Calculated properties

formula & symmetry & theory & result \\
\hline
Zr2B2S & P-6m2 & DFT-PBEsol & electron-phonon resistivity at 300 K along the direction of highest conductivity 11.98 μΩ cm; maximum-to-minimum directional resistivity ratio 1.79; phonon-limited electrical resistivity at 77 K from the Ziman formula 0.96 μΩ cm; phonon-limited (1/ρ)(dρ/dT) at T = 300 K 0.46 % per K; τ$_{Drude}$(300 K) 41.8 fs; plasma frequency (PBEsol) 2.89 eV \\
CuFeS2 & I-42d & r2SCAN+rVV10 & electron DOS mass 1.80 m0; electron effective mass in the lightest direction 1.27 m0; heaviest principal electron mass 1.78 m0; vertical energy gap from the conduction band edge to the next band up 0.28 eV; hole density-of-states effective mass 1.86 m0; minimum eigenvalue of the hole effective-mass tensor 0.79 m0 \\